{"formula": "Y2MgNi16", "sg": "R3m", "case": "(11-23) surface", "xc": "r²SCAN", "surface energy [J/m2]": 2.05}
{"formula": "monolayer antimonene on Pd(111)", "xc": "r2SCAN+rVV10", "remark": "the sheet didn't stay whole", "unrelaxed work of adhesion [J/m2]": 2.05, "interfacial separation d_int [Å]": 2.26, "work function Φ of the contact [eV]": 5.36, "ΔE_vac on adding the sheet [eV]": -0.826}
{"formula": "Si3Ge(110) [diamond structure (100)] on a Sr2Sn(001) substrate, lattice match 2", "xc": "r2SCAN+rVV10", "interfacial work of separation [J/m2]": 1.41, "smallest cross-interface atomic separation [Å]": 2.55, "interface dipole [eV]": 2.09}
{"formula": "CuNbO3(021) on a BaHCl(101) substrate", "xc": "r2SCAN+rVV10", "interfacial work of separation [J/m2]": 1.19, "smallest cross-interface atomic separation [Å]": 1.49, "interface dipole [eV]": 0.615}